{"formula": "K2Na3Cd5O5F5", "sg": "Pmm2", "xc": "DFT (r2SCAN)", "net magnetic moment [μB/atom]": 0.00}
{"formula": "CoNi₅Pt", "sg": "#8", "xc": "DFT (r2SCAN)", "volume [Å³/atom]": 11.3}
{"formula": "BaZn₃P₃", "sg": "#223", "xc": "DFT (r2SCAN)", "net magnetic moment [μB/atom]": 0.00}
{"formula": "Si₂H₅O(OH)", "sg": "#1", "xc": "r2SCAN+D4", "volume [Å³/atom]": 11.6}
{"formula": "KCdBr₃", "sg": "#148", "xc": "r2SCAN+rVV10", "volume [Å³/atom]": 32.9}
{"formula": "GdCoSi₃", "sg": "#107", "xc": "DFT-PBE", "formation energy [eV/atom]": -0.68}
{"formula": "PbAlO₃", "sg": "#146", "xc": "hybrid DFT (HSE06)", "calculated band gap [eV]": 0.57}
{"formula": "Fe₄Pt₉Cu₃", "sg": "#221", "xc": "a learned potential, on a structure that the potential relaxed and DFT didn't", "volume by a learned potential, on a structure that it relaxed and DFT didn't [Å³ per atom]": 13.89, "formation energy by a learned potential, on a structure that it relaxed and DFT didn't [eV per atom]": -0.172, "energy above rivals by a learned potential, on a structure that it relaxed and DFT didn't [meV per atom]": 88}
{"formula": "orthorhombic VIr", "xc": "DFT (r2SCAN)", "remark": "the magnetic order is undecided", "largest atomic moment [μB]": 0.23, "magnetisation [T]": 0.00, "size of the spin polarisation at Fermi level [%]": 0.0, "lead of parallel spins over the best other order [meV per magnetic atom]": -0.5}
{"formula": "MoO₂", "sg": "#12", "xc": "r2SCAN+U", "net magnetic moment [μB/atom]": 0.67}
{"formula": "Mg₂Ni₃O₅", "sg": "#12", "xc": "DFT (r2SCAN)", "net magnetic moment [μB/atom]": 0.00}
{"formula": "TaPt2", "sg": "I4/mmm", "case": "no spin", "xc": "DFT-PBE", "density [g/cm³]": 19.19, "cohesive energy [eV/atom]": 7.15, "states at Fermi level [per eV per atom]": 0.42}
{"formula": "K₂AgF₆", "sg": "#12", "xc": "DFT (r2SCAN)", "formation energy [eV/atom]": -2.01}
{"formula": "paraelectric hexagonal YGaO₃", "xc": "DFT (r2SCAN)", "net magnetic moment [μB/atom]": 0.00}
{"formula": "Cs₅GdO₄", "sg": "#8", "xc": "DFT-PBE", "volume [Å³/atom]": 30.3}
{"formula": "NiPt₃O₆", "sg": "#65", "xc": "r2SCAN+U", "lead of parallel spins with both orders on one structure [meV per magnetic atom]": -4.1, "change of the lead of parallel spins for each 1% more volume [meV per magnetic atom]": -0.02, "size of the moments with parallel spins over that in the opposed order": 1.01, "excess volume of parallel spins over the opposed order [%]": 0.00}
{"formula": "Na₃OI", "sg": "#194", "xc": "DFT (r2SCAN)", "formation energy [eV/atom]": -1.32}
{"formula": "Cs₃HgBr₅", "sg": "#62", "xc": "r2SCAN+rVV10", "net magnetic moment [μB/atom]": 0.00}
{"formula": "FeSeCl₇", "sg": "#1", "xc": "r2SCAN+rVV10", "largest atomic moment [μB]": 3.74, "magnetisation [T]": 0.00, "lead of parallel spins over the best other order [meV per magnetic atom]": -3}
{"formula": "K₃TcO₂(CN)₄", "sg": "#2", "xc": "DFT (r2SCAN)", "formation energy [eV/atom]": -0.59}
{"formula": "SmRhSe₃", "sg": "#62", "xc": "DFT-PBE", "volume [Å³/atom]": 21.5}
{"formula": "cinnabar-type HgO", "xc": "hybrid DFT (HSE06)", "calculated least direct gap [eV]": 2.70}
{"formula": "Cs₂WO₄", "sg": "#227", "xc": "DFT (r2SCAN)", "formation energy [eV/atom]": -2.30}
{"formula": "NaCuFe₂O₄", "sg": "#4", "xc": "DFT (r2SCAN)", "density [g/cm³]": 3.87, "energy above competing phases [meV/atom]": 68, "cohesive energy [eV/atom]": 4.66}
{"formula": "NbVO4", "sg": "P212121", "xc": "HSE06+D3", "largest atomic moment [μB]": 1.51, "magnetisation [T]": 0.35, "lead of parallel spins over the best other order [meV per magnetic atom]": 6}
{"formula": "AgCd₂InSe₄", "sg": "#31", "xc": "r2SCAN+rVV10", "density [g/cm³]": 5.65, "energy above competing phases [meV/atom]": 2, "cohesive energy [eV/atom]": 3.02}
{"formula": "TlYS₂", "sg": "#166", "xc": "DFT (r2SCAN)", "net magnetic moment [μB/atom]": 0.00}
{"formula": "Ca₂LuF₇", "sg": "#44", "xc": "hybrid DFT (HSE06)", "calculated least direct gap [eV]": 8.56, "density [g/cm³]": 5.25, "energy above competing phases [meV/atom]": 102}
{"formula": "NaLuSi₂O₄(OH)₄", "sg": "#4", "xc": "r2SCAN+rVV10", "volume [Å³/atom]": 9.2}
{"formula": "Cs2HBr", "sg": "Pmma", "xc": "r2SCAN+rVV10", "volume [Å³/atom]": 33.8}
{"formula": "Zr8O3", "sg": "I4/mmm", "xc": "DFT (r2SCAN)", "volume [Å³/atom]": 17.2}
{"formula": "Ta2BSe2", "sg": "P-3m1", "xc": "HSE06+D3", "formation energy [eV/atom]": -0.94}